Simulation summary

crystal & symmetry & system & functional & remark & result \\
\hline
gas-phase reaction GeMe2(OH)2 → GeMe(OH)2 + Me & - & - & CCSD(T)//PBE0-D3(BJ) & - & enthalpy of bond dissociation at 298 K 342.0 kJ/mol \\
rutile GeO2 & P42/mnm & Ag on Ge's site, in its lowest form at each charge & DD-r2SCAN & not checked against measurements & lowest principal value of the defect elastic dipole, q = +1, Fermi energy at the valence-band maximum (expansion positive) 5.7 eV; second-largest principal value of the elastic dipole tensor P$_{ij}$ at q = +1 with the Fermi level at the valence band edge (positive sign for expansion) 9.1 eV; elastic dipole tensor, max. principal value (q = +1, E$_F$ at VBM, > 0 for expansion) 13.1 eV \\
pristine Mo(110) & - & surface Mo atom (bonded to H and 10 Mo, and to Si of the adsorbate; 0.1 Å above the adsorbate-free surface's top heavy atom; one of 5 alike) beside reacted trisilylamine (split into H7NSi3 (on Mo) and 2 × H (on Mo)), adsorption density 0.89 nm⁻² & r2SCAN ΔSCF on r2SCAN+rVV10 geometries & its lab check passed, but had no case like this; other products may be lower & binding energy E$_b$ of the molybdenum 3d5/2 level with respect to the Fermi energy after calibration to one experimental line 227.71 eV; Mo 3d5/2 chemical shift referenced to the substrate's own Mo 3d5/2 line -0.19 eV; Mo 3d5/2 initial-state shift vs. the substrate line -0.12 eV; final-state contribution to the Mo 3d5/2 core-level shift relative to the substrate peak -0.07 eV \\
Ti solute atom at the [1$\bar{1}$0]-axis Σ11 symmetric tilt CSL boundary on the (113) plane of fcc Ir & - & substitutional at an Ir site 2.3 Å from the GB plane, one solute per 0.86 nm² & r²SCAN & this method missed its lab check & E$_{seg}$ relative to a substitutional site in bulk Ir (negative if bound) 0.00 eV \\
amorphous SiOₓ with x = 1.5 (modelled as Si44O66) & - & one H2O molecule, at one cell's lowest site, centred 2.61 Å from the nearest atom of the undisturbed glass, closest contact H to O 1.98 Å & rev-vdW-DF2 on r2SCAN+rVV10 geometries & not checked against measurements; the glass is a bond-switching model & solution energy E$_{sol}$ (gas-phase reference, negative = bound) -0.53 eV \\
reaction Sc(NH$_2$)$_3$(g) + e⁻ → Sc(NH$_2$)$_2$⁺(g) + NH$_2$⁻(g) + e⁻ & - & - & r2SCAN-D4//ωB97X-D3(BJ) & not checked against measurements & 0 K thermochemical threshold energy 9.32 eV \\
trisilylamine adsorbed on hydroxylated wurtzite ZnO(10-10), with 3.0 terminal OH, 3.0 bridging OH and 3.0 H2O per nm² & - & coverage 0.75 per nm², reacted: split into Si3NOH9 (with OH from the surface, unbound) and H (on Zn), 1 Si-H bond opened & r2SCAN+rVV10 & not checked against measurements; other products may be lower & reactive adsorption energy from the gas (negative if exothermic) -1.02 eV \\
the gas-phase ligand exchange Cu(iPr-amd) + Al(CH3)3 → Cu(CH3) + Al(iPr-amd)(CH3)2 & - & iPr-amd: N,N'-diisopropylacetamidinate & ωB97M-V//ωB97X-D3(BJ) & not checked against measurements & enthalpy change at 298 K from the separated reactants to the singlet activated complex of step 2 of 2 -130.5 kJ/mol \\
OH-terminated α-cristobalite SiO$_2$(101) bearing 4.9 single Si–OH groups per square nanometer & - & adsorbed product of the step O-AlMe(OiPr)* + H2O → O-Al(OH)(OiPr)* + CH4 (earlier: AlMe2(OiPr) monomer binds at O-H and loses Me as CH4), adsorption density 0.61 nm⁻² & r2SCAN on r2SCAN+rVV10 geometries & the product may have lower forms & vacuum-level shift upon adsorption (vs. the adsorbate-free surface) -0.11 eV \\
4H-SiC & - & Ti–vacancy complex ($\mathrm{Ti_{Si}}$–$\mathrm{Va_{Si}}$), 4H polytype, charge -3, spin 1/2, on the hexagonal site of Si and the quasi-cubic site of Si, about C1 symmetry, nucleus: Si with 4 C at 1.83 to 1.91 Å, 1.83 Å from the atom with the most spin, the lower in isotropic coupling's size of 2 such & HSE06 & the isotropic part lacks core polarization & ²⁹Si HFC A$_{xx}$ (principal value of smallest magnitude) 29.4 MHz; ²⁹Si hyperfine parameter A$_2$ (principal values ordered by magnitude) 30.5 MHz; largest-magnitude principal value of the ²⁹Si hyperfine tensor 32.9 MHz \\
Y-doped tetragonal (P42/nmc) HfO$_2$ with Y on 12.5% of cation sites and compensating vacancies on 3.12% of O sites & - & coherent with the (111) plane of the polar phase at 0% biaxial strain, in its own most stable orientation, one SQS supercell (Hf$_{28}$Y$_4$O$_{62}$) & HSE06 on r2SCAN+rVV10 geometries & not checked against measurements; the tetragonal cell is distorted, and is tetragonal only on average & calculated energy gap (counting any defect levels) 6.04 eV \\
gas-phase reaction TaMe2 → TaMe + Me & - & - & a collision-limit estimate on r2SCAN-D4//PBE0-D3(BJ) & not checked against measurements; a ground state's spin is unsure & log10 k$_∞$ (s⁻¹), upper bound, 200 °C -16.7; log10 k$_∞$ (s⁻¹), upper bound, 300 °C -10.8; log10 k$_∞$ (s⁻¹), upper bound, 400 °C -6.7 \\